Calculated properties

ZnMoN2 (space group P63/mmc), electrons; HSE06 + SOC; maximum S²σ/τ at 300 K 18 ×10¹⁰ W/(m K² s); maximum S²σ/τ at 600 K 49 ×10¹⁰ W/(m K² s); maximum S²σ/τ at 900 K 94 ×10¹⁰ W/(m K² s)
In2C3N6 (space group R-3c), negative charge carriers (e⁻); HSE06 + SOC; maximum S²σ/τ at 300 K 4.6 ×10¹⁰ W/(m K² s); maximum S²σ/τ at 600 K 13 ×10¹⁰ W/(m K² s); maximum S²σ/τ at 900 K 23 ×10¹⁰ W/(m K² s)
NaH (space group Fm-3m), hole carriers; HSE06 + SOC; maximum S²σ/τ at 300 K 53 ×10¹⁰ W/(m K² s); maximum S²σ/τ at 600 K 110 ×10¹⁰ W/(m K² s); maximum S²σ/τ at 900 K 140 ×10¹⁰ W/(m K² s)
AlGeP (space group P3m1), hole carriers; HSE06 + SOC; maximum S²σ/τ at 300 K 4.7 ×10¹⁰ W/(m K² s); maximum S²σ/τ at 600 K 14 ×10¹⁰ W/(m K² s); maximum S²σ/τ at 900 K 25 ×10¹⁰ W/(m K² s)
ordered ZnTe0.5Se0.5 (space group R3m), negative charge carriers (e⁻); HSE06 + SOC; maximum S²σ/τ at 300 K 1.5 ×10¹⁰ W/(m K² s); maximum S²σ/τ at 600 K 4.1 ×10¹⁰ W/(m K² s); maximum S²σ/τ at 900 K 7.4 ×10¹⁰ W/(m K² s)
HgCu2SiS4 (space group I-42m), hole carriers; HSE06 + SOC; maximum S²σ/τ at 300 K 21 ×10¹⁰ W/(m K² s); maximum S²σ/τ at 600 K 63 ×10¹⁰ W/(m K² s); maximum S²σ/τ at 900 K 90 ×10¹⁰ W/(m K² s)
AgCaP (space group P-62m), hole carriers; r2SCAN + SOC (remark: The undoped crystal's own electrons and holes change the coefficient by 10 μV/K or more up to 10¹⁸ per cm³ at 300 K, up to 10¹⁹ at 600 K and up to 10¹⁹ at 900 K, and the second set's often at heavier doping and lower temperature too. Those values hang on the gap, and on giving electrons and holes the same relaxation time. r2SCAN usually makes a gap too narrow. HSE06 gives these bands a gap of 0.18 eV); max. power factor/τ (Seebeck magnitude ≥ 100 μV/K, T = 300 K) 2.1 ×10¹⁰ W/(m K² s); max. power factor/τ (Seebeck magnitude ≥ 100 μV/K, T = 600 K) 5.0 ×10¹⁰ W/(m K² s); max. power factor/τ (Seebeck magnitude ≥ 100 μV/K, T = 900 K) 9.8 ×10¹⁰ W/(m K² s)
Sr3BN3 (space group P4/mmm), negative charge carriers (e⁻); r2SCAN + SOC (remark: The undoped crystal's own electrons and holes change the coefficient by 10 μV/K or more up to 10¹⁸ per cm³ at 900 K, and the second set's often at heavier doping and lower temperature too. Those values hang on the gap, and on giving electrons and holes the same relaxation time. r2SCAN usually makes a gap too narrow. HSE06 gives these bands a gap of 1.30 eV); maximum S²σ/τ at 300 K 2.6 ×10¹⁰ W/(m K² s); maximum S²σ/τ at 600 K 11 ×10¹⁰ W/(m K² s); maximum S²σ/τ at 900 K 33 ×10¹⁰ W/(m K² s)
defect chalcopyrite Ga2HgSe4 (space group I-4), hole carriers; HSE06 + SOC; max. power factor/τ (Seebeck magnitude ≥ 100 μV/K, T = 300 K) 7.2 ×10¹⁰ W/(m K² s)
Ba2Cd2As3 (space group C2/m), holes; r2SCAN + SOC (remark: The undoped crystal's own electrons and holes change the coefficient by 10 μV/K or more up to 10¹⁹ per cm³ at 600 K and up to 10¹⁹ at 900 K, and the second set's often at heavier doping and lower temperature too. Those values, of which some even have their sign reversed, hang on the gap, and on giving electrons and holes the same relaxation time. r2SCAN usually makes a gap too narrow. HSE06 gives these bands a gap of 0.65 eV); maximum S²σ/τ at 300 K 7.0 ×10¹⁰ W/(m K² s); maximum S²σ/τ at 600 K 12 ×10¹⁰ W/(m K² s); maximum S²σ/τ at 900 K 15 ×10¹⁰ W/(m K² s)
TaSr2N3 (space group Cmc2_1), negative charge carriers (e⁻); r2SCAN + SOC; max. power factor/τ (Seebeck magnitude ≥ 100 μV/K, T = 300 K) 3.0 ×10¹⁰ W/(m K² s); max. power factor/τ (Seebeck magnitude ≥ 100 μV/K, T = 600 K) 13 ×10¹⁰ W/(m K² s)
Ca3SeS2 (space group P-3m1), holes; HSE06 + SOC; maximum S²σ/τ at 300 K 4.2 ×10¹⁰ W/(m K² s); maximum S²σ/τ at 600 K 13 ×10¹⁰ W/(m K² s); maximum S²σ/τ at 900 K 23 ×10¹⁰ W/(m K² s)
SiSe (space group Cmc21), electrons; HSE06 + SOC; maximum S²σ/τ at 300 K 6.4 ×10¹⁰ W/(m K² s); maximum S²σ/τ at 600 K 17 ×10¹⁰ W/(m K² s); maximum S²σ/τ at 900 K 33 ×10¹⁰ W/(m K² s)
wurtz-stannite CdCu2SiS4, hole carriers; r2SCAN + SOC; maximum S²σ/τ at 300 K 10 ×10¹⁰ W/(m K² s); maximum S²σ/τ at 600 K 30 ×10¹⁰ W/(m K² s); maximum S²σ/τ at 900 K 43 ×10¹⁰ W/(m K² s)
In2S5 (space group Cc), hole carriers; HSE06 + SOC; maximum S²σ/τ at 300 K 11 ×10¹⁰ W/(m K² s); maximum S²σ/τ at 600 K 19 ×10¹⁰ W/(m K² s); maximum S²σ/τ at 900 K 23 ×10¹⁰ W/(m K² s)
pyrite-type MgSe2, negative charge carriers (e⁻); HSE06 + SOC; maximum S²σ/τ at 300 K 27 ×10¹⁰ W/(m K² s); maximum S²σ/τ at 600 K 58 ×10¹⁰ W/(m K² s); maximum S²σ/τ at 900 K 73 ×10¹⁰ W/(m K² s)